First-principles data

CoRuSi4 (space group P4/mmm) | DFT-PBEsol | density of states within about 0.4 eV of the Fermi energy: 0.433 states/eV per atom | frequency of the highest optical mode at Γ in the computed cell: 433.2 cm^-1
Ag2MnSiO4 (space group P-3m1), at a (0001) biaxial strain of +3%, indices referred to the ordered structure's axes | DFT-PBEsol | density of states within about 0.4 eV of the Fermi energy: 0.224 states/eV per atom | spin polarisation in the vicinity of the Fermi level: -56.62 % | largest atomic spin magnetic moment: 2.649 μB
Ta2WMoC4 (space group Amm2), neutral C vacancy (next to 1 Mo, 3 Ta and 2 W), 24-atom cell | DFT-PBE | density of states within about 0.4 eV of the Fermi energy: 0.481 states/eV per atom
PdCoIr2Si8 (space group Cmmm), Pt substituting for Ir, 1 in 4 | DFT-r2SCAN | density of states within about 0.4 eV of the Fermi energy: 0.219 states/eV per atom
Pt4Ni4Ge3Si5 (space group Pm) | DFT-PBE | density of states within about 0.4 eV of the Fermi energy: 0.281 states/eV per atom
fluorite-type CoSi2 (space group Fm-3m), neutral Si vacancy, 24-atom cell | WC | density of states within about 0.4 eV of the Fermi energy: 0.450 states/eV per atom
CaCu2Pt3 (space group Cmmm) | MS2 | density of states within about 0.4 eV of the Fermi energy: 0.607 states/eV per atom
Cu2HfP2 (space group P-3m1), neutral Hf vacancy (VHf), 30 atoms per supercell | WC | density of states within about 0.4 eV of the Fermi energy: 0.322 states/eV per atom